formula & space group & theory & remark & formation energy [eV per atom] \\
\hline
cubic Au1 Pt7 & Fm-3m & DFT-PBE & doubtful: it includes the strain energy of another functional's geometry & 0.1 \\
trigonal Pb1 Se1 Sn2 Te2 & P3m1 & DFT-PBE & - & -0.4 \\